Calculated properties

According to r2SCAN+rVV10, a free-standing (001) film of 16 cation layers cut from rutile (P42/mnm) TiO2 (bare) (remark: not checked against measurements) has an E_surf (mean of both faces) of 1.7 J/m2 and an absolute vacuum-level difference between the two surfaces of 0.01 eV.